LDA+U predicts that TiRuTaVO8 (Imm2) (remark: doubtful: it includes the strain energy of another functional's geometry) has a mixing energy relative to Ti2TaVO8 and Ru2TaVO8 in the Imm2 structure of 61.40 meV per atom.